Simulation summary

crystal; symmetry; case; observed; functional; result
Hf3 Ir3 Ta2; #63; -; -; r2SCAN meta-GGA; net magnetic moment μ 0.00 μ_B/atom
LiPtAl2; Fm-3m; -; -; DFT (PBE); ΔH_f -0.82 eV per atom
C14 MgCo2; #194; double counting: fixed, kelvin: 600; -; PBEsol+DMFT at 600 K with a fixed double counting; smaller of the magnetic-ion shares of the valence and conduction band edge states in DMFT, taken as 0 when no gap exists or a wide band sets it 0.0 %
Al4 Cr2 Lu1; #139; -; -; r2SCAN meta-GGA; ΔH_f -0.29 eV per atom
Li5SiN3; C2221; -; Li5SiN3 (cubic, Ia-3): density 2.23 g/cm³; DFT (PBE); "D_calc 2.21 g cm⁻³; cohesive energy 3.89 eV per atom"
Cl6 K2 Mn1 Ni1; #14; -; -; r2SCAN+U+rVV10; "D_calc 2.92 g cm⁻³; energy above the convex hull of competing phases 20 meV/atom"
As1 Ba1 Na1; #194; -; -; r2SCAN+rVV10; calculated direct band gap 1.09 eV
Fe9 Si4 Ti3; #65; -; -; r2SCAN meta-GGA; ΔH_f -0.41 eV per atom
Bi1 Hf2 O6 Rb1; #38; -; -; HSEsol; calculated bandgap energy 5.24 eV
Hf2Ru4BeAs; P4/mmm; -; -; r2SCAN meta-GGA; ΔH_f -0.50 eV per atom
Dy2 Ge1 Te1; #194; non-spin-polarized; -; DFT (PBE); average volume per atom 27.8 Å³ per atom
Se8IBr; P1; -; -; r2SCAN+D4; "min ω_opt(Γ) 27 cm-1; highest zone-centre vibrational frequency including the LO shift 250 cm-1"
B6 Nb2 Ni21; #225; -; -; r2SCAN meta-GGA; ΔH_f -0.31 eV per atom
B2 O6 Sn1 Zr1; #148; -; -; r2SCAN meta-GGA; "D_calc 4.48 g cm⁻³; energy above the convex hull of competing phases 81 meV/atom; cohesive energy 6.46 eV per atom"
Li1 N6 Na1; #12; compare: mixture; -; PBEsol against the same mixture; formation energy with respect to competing phases (PBEsol) 30 meV/atom
Cu2 Ga4 Nb3; #166; non-spin-polarized; -; r2SCAN meta-GGA; "D_calc 8.59 g cm⁻³; cohesive energy 4.57 eV per atom; N(E_F) 0.313 per eV per atom"